Computed values

Formula & Symmetry & Method & Remark & Result \\
\hline
Al2 Pd3 Sc1 & No. 123 & r2SCAN & - & Sc 3d contribution to N(EF) in states per eV per Sc atom 0.69; Pd 4d contribution to N(EF) in states per eV per Pd atom 0.21; Al 3p contribution to N(EF) in states per eV per Al atom 0.25 \\
BaCaCdP2 & Cmc21 & r2SCAN+rVV10 & - & formation energy -1.14 eV/atom \\
Fe5Pt & Cmmm & r2SCAN & - & calculated Eg (with SOC) 0.00 eV \\
Fe1 Mn4 V5 & No. 123 & r2SCAN & - & N(EF) 0.60 per eV per atom \\
Co6 Mo2 P3 & No. 59 & r2SCAN & - & Vzz(Mo) -7.73 ×10²¹ V/m²; EFG asymmetry (Mo) 0.16; magnitude of the Mo quadrupole coupling constant 4.11 MHz; frequency of the uppermost Mo NQR line 1.23 MHz \\
C8H7NO3S & No. 11 & r2SCAN+rVV10 & - & average net Bader charge per C atom 0.20 e; average net Bader charge per H atom 0.10 e; average net Bader charge per O atom -1.31 e; average net Bader charge per N atom -1.43 e; average net Bader charge per S atom 3.11 e \\
Ag1 Al1 P2 Se6 & No. 5 & r2SCAN+rVV10 & - & effective mass of electrons in the layer plane 0.21 m_e; n-type DOS effective mass 0.29 m_e; CB effective density of states at 300 K 3.9e+18 cm⁻³; energy separation between the two lowest conduction bands 0.70 eV; mh 0.67 m_e; in-plane hole effective mass 0.59 m_e \\
K2BaUI8 & P2/m & r2SCAN+U & - & NN U–I separation 3.03 angstrom; NN Ba–I separation 3.32 angstrom; NN K–I separation 3.40 angstrom \\
Li4 O6 Sc1 U1 & No. 5 & r2SCAN+U & - & formation energy -2.94 eV/atom \\
Au1 Ga2 Gd2 Mg3 Y1 & No. 38 & r2SCAN & - & Gd spin moment magnitude (with SOC) 7.16 Bohr magnetons \\
Ag2 Ba1 Mg10 & No. 69 & r2SCAN & - & bulk resistivity times mean free path along the axis where the product is largest 18.0 ×10⁻¹⁶ Ω m² \\
Ag1 Au2 Ba2 & No. 12 & r2SCAN & - & density of states at the Fermi level with spin-orbit coupling 0.51 per eV per atom \\
Cu1 Si2 Ta1 & No. 129 & r2SCAN & - & calculated Eg (with SOC) 0.00 eV \\
Ni5 P3 Si2 & No. 61 & r2SCAN & - & optical reflectivity R at 450 nm 49 %; optical reflectivity R at 550 nm 53 %; optical reflectivity R at 633 nm 55 %; optical reflectivity R at 650 nm 55 % \\
La1 Rb3 Se6 Tb2 & No. 12 & r2SCAN+rVV10 & - & n-type DOS effective mass 1.3 m_e; CB effective density of states at 300 K 3.9e+19 cm⁻³; energy separation between the two lowest conduction bands 0.28 eV; mh 0.86 m_e; valence band DOS mass 1.6 m_e; effective density of states for holes at T = 300 K 4.9e+19 cm⁻³ \\
In3 Pd4 Ti1 & No. 123 & r2SCAN & metallic, and in good metals electrons carry most of the heat & B/G 3.69; longitudinal sound velocity vL 4.38 km s⁻¹; transverse speed of sound 1.95 km s⁻¹; Debye velocity 2.20 km s⁻¹; Debye temperature 255 K; minimum lattice thermal conductivity 0.70 W/(m·K) \\